Simulation summary

bare Mo(110) surface, adsorbed product of the step NH2* → NH* + H* (earlier: NH2 is adsorbed alone), coverage 0.89 per nm² by r2SCAN on r2SCAN+rVV10 geometries (remark: the product may have lower forms) -> work function with the adsorbate 4.38 eV